Simulation summary

the aqueous cleavage of the Al-O bond of Al(OH)F(H2O)-OAl(OH)2(H2O) (a cluster model of Al2O3) by OH⁻, 3 further explicit waters, etchant at 1 mol/L, hydrolysis by r²SCAN-D4/SMD//B3LYP-D4 (remark: this method missed its lab check; includes the metal's uptake of water; the metal may hold too few waters; forms with a further bridge, which can be much lower, were left out) => Gibbs energy of the reactant complex relative to the separated reactants (25 °C) -69.9 kJ/mol, Gibbs energy of the transition state relative to the separated reactants (Al-O breaks, 25 °C) -40.7 kJ/mol, Gibbs energy of the product complex relative to the separated reactants (25 °C) -58.8 kJ/mol
aqueous cleavage of the Si-O bond of Si(OSiH3)2F-OSiH3 (a cluster model of SiO2) by water (helped by NH4⁺), 3 further explicit waters, etchant at 1 mol/L, associative path by r²SCAN-D4/SMD//B3LYP-D4 (remark: this method missed its lab check) => Gibbs energy of the reactant complex relative to the separated reactants (25 °C) 34.5 kJ/mol, Gibbs energy of the first transition state relative to the separated reactants (Si-O forms, 25 °C) 56.4 kJ/mol, Gibbs energy of the first intermediate relative to the separated reactants (adduct, 25 °C) 43.4 kJ/mol, Gibbs energy of the second intermediate relative to the separated reactants (adduct, 25 °C) 56.7 kJ/mol, Gibbs energy of the third intermediate relative to the separated reactants (adduct, 25 °C) 60.3 kJ/mol, Gibbs energy of the product complex relative to the separated reactants (25 °C) 30.4 kJ/mol
oxidation of the Si–H bond in Si(OH)3-H by H2O2 in aqueous solution, 3 further explicit waters, etchant at 1 mol/L, multistep oxidation by DLPNO-CCSD(T)/CBS//B3LYP-D4 plus ωB97M-V/SMD solvation (remark: this method missed its lab check) => Gibbs energy of the reactant complex relative to the separated reactants (25 °C) 22.6 kJ/mol, Gibbs energy of the first transition state relative to the separated reactants (Si-O forms and H transfer, 25 °C) 84.9 kJ/mol, Gibbs energy of the intermediate relative to the separated reactants (adduct, 25 °C) 83.1 kJ/mol, Gibbs energy of the second transition state relative to the separated reactants (H-O forms, Si-H breaks, O-O breaks and H transfer, 25 °C) 126.2 kJ/mol, Gibbs energy of the product complex relative to the separated reactants (25 °C) -441.7 kJ/mol
the aqueous cleavage of the Si-N bond of Si(NH2)3-NHSiH3 (a cluster model of silicon nitride) by water (helped by F⁻), 3 further explicit waters, etchant at 1 mol/L, associative path by r²SCAN-D4/SMD//B3LYP-D4 (remark: this method missed its lab check) => Gibbs energy of the reactant complex relative to the separated reactants (25 °C) 15.8 kJ/mol, Gibbs energy of the first transition state relative to the separated reactants (Si-O forms and 2 H transfers, 25 °C) 69.7 kJ/mol, Gibbs energy of the first intermediate relative to the separated reactants (adduct, 25 °C) 12.5 kJ/mol, Gibbs energy of the second transition state relative to the separated reactants (H transfer, 25 °C) 39.1 kJ/mol, Gibbs energy of the second intermediate relative to the separated reactants (adduct, 25 °C) 41.5 kJ/mol, Gibbs energy of the third intermediate relative to the separated reactants (adduct, 25 °C) 34.4 kJ/mol